a-GaZnO (Ga:Zn = 5:1), Ga atom (bonded to 4 O at 1.80 to 1.92 Å), undefected host, quenched structure no. 6 by LAK on r²SCAN geometries (remark: such values missed their lab check; a learned potential made the glass) -> ⁷¹Ga quadrupolar coupling constant C_Q -28.5 MHz
a-GaZnO (Ga:Zn = 2:1), Ga atom (with a share of the trapped electrons; neighbours O at 1.89, 1.94 and 1.99 Å; nearest metal Ga at 2.44 Å; 3.18 Å from the defect) at interstitial H (charge -1; as a hydroxyl; nearest metals Ga at 2.4 Å, Zn at 2.5 Å, Zn at 2.7 Å, Ga at 3.2 Å and Ga at 3.2 Å) by r2SCAN meta-GGA (remark: such values missed their lab check; a learned potential made the glass; metals trap two of the electrons) -> ⁷¹Ga quadrupolar coupling constant C_Q -26.5 MHz, η (EFG) 0.85